Computed values

Calculations on the Ti-doped (20-21)[1-210] symmetric tilt GB in hcp Ru (one solute atom per 0.72 nm²) with GGA-PBEsol (remark: the same calculation in r2SCAN missed its lab check) yield a segregation energy from a substitutional site in bulk Ru (negative if bound) (most stable site) of -0.50 eV. Calculations on W at the coincidence interface of Ru(0001) with TiN(001) (substituting on the most compressed Ru site, one solute atom per 1.01 nm², matched at 16:11 surface cells, rotated by 4.3°, TiN strained by 3.1% and -0.2%) with r²SCAN (remark: not checked against measurements; an idealized interface, with no sites tried inside the TiN) yield a segregation energy from a substitutional site in bulk Ru (negative if bound) of -0.08 eV. With RPBE, we obtain for the Ru(0001)/β-Si3N4(0001) CSL heterointerface containing Al (one solute atom per 1.58 nm², matched at 25:3 surface cells, rotated by 30°, Si3N4 strained by 2.6% and 2.6%) (remark: not checked against measurements; an idealized interface, with no sites tried inside the Si3N4) a segregation energy from a substitutional site in bulk Ru (negative if bound) (most stable site) of -0.86 eV.